Ba3Li4As4 (space group Immm), (110) facet by r2SCAN+rVV10 → VBM depth below vacuum 2.52 eV
AgBaP (space group P63/mmc), (10-12) facet by PBE → VBM depth below vacuum 3.03 eV
zinc-blende aluminum phosphide (space group F-43m), (110) facet by r2SCAN+rVV10 → VBM depth below vacuum 5.97 eV
KH3F4 (space group R-3c), (01-12) facet by r2SCAN+rVV10 → VBM depth below vacuum 9.75 eV
3R delafossite CuYO2, (01-12) facet by r2SCAN+rVV10 → VBM depth below vacuum 4.61 eV
CuAsO4 (space group C2/c), (010) surface by r2SCAN+rVV10 → VBM depth below vacuum 7.85 eV
B3 beryllium sulfide, (110) facet by r2SCAN+rVV10 → VBM depth below vacuum 6.74 eV
InTeBr (space group P21/c), (100) facet by r2SCAN+rVV10 → VBM depth below vacuum 6.61 eV